Computed values

Calculations on the TiCr2 (111) surface (Fd-3m) (half a plane of Cr termination above Ti) with DFT (r2SCAN) yield a surface energy of 3.4 J/m².

With DFT (r2SCAN), we obtain for the Sr7GeN6 (101) surface (Pbcn) (Sr termination above Sr and SrN) a surface energy of 0.9 J/m².

Calculations on the (110) surface of Pd2ZrGa (Fm-3m) (ending in Pd2ZrGa over Pd2ZrGa) with DFT (r2SCAN) yield a surface energy of 1.4 J/m².

With r2SCAN+rVV10, we obtain for the SbPO4 (101) surface (P21/m) (O termination above O and P) a surface energy of 0.8 J/m².

With DFT (r2SCAN), we obtain for the LaYS3 (100) surface (P21/m) (S termination above Y (out of YS), S (out of YS) and LaS) a surface energy of 0.7 J/m².

With r2SCAN+rVV10, we obtain for the C12H10N2O4SZn (011) surface (C2/c) (H (out of CH3) termination above N (out of HNO), CH (out of C2H), C (out of C2H), H, HO (out of HNO), CH2 (out of CH3) and H) a surface energy of 0.5 J/m².

Calculations on the ScGe2 (001) surface (Cmcm) (ScGe2 termination above ScGe2) with DFT (r2SCAN) yield a surface energy of 1.2 J/m².

Calculations on the double perovskite Ba2MgMoO6 (100) surface (half a plane of Ba termination above O) with DFT (r2SCAN) yield a surface energy of 1.1 J/m².